Calculated properties

r2SCAN+rVV10 run on Ir(111)/Li3PO4(010) (lithiophosphate structure) finished: spacing = 2.40 Å
r2SCAN+rVV10 run on Rh(111)/MgGa2O4(001) (spinel structure) finished: spacing = 2.25 Å
r2SCAN+rVV10 run on Ru(0001) on BaO(001) (rock salt structure) finished: spacing = 2.29 Å
r2SCAN+rVV10 run on Ni(111) on Sr-ended SrZrO3(101) (orthorhombic perovskite structure) finished: spacing = 2.43 Å
r2SCAN+rVV10 run on Au(001) on GaPO4(01−12) (berlinite structure) finished: spacing = 2.05 Å
r2SCAN+rVV10 run on CoAl(110) on Al-ended LiAlO2(101) (γ-LiAlO2 structure) finished: spacing = 1.58 Å
r2SCAN+rVV10 run on Os(0001)/ZrO2(111) (baddeleyite structure) finished: spacing = 1.74 Å
r2SCAN+rVV10 run on Cu3Au(111)/Nb2O5(100) (B-type pentoxide structure) finished: spacing = 2.13 Å
r2SCAN+rVV10 run on Al(111)/LiF(110) (rock salt structure) finished: spacing = 2.34 Å
r2SCAN+rVV10 run on Ni(001)/CaF2(111) (fluorite structure) finished: spacing = 2.15 Å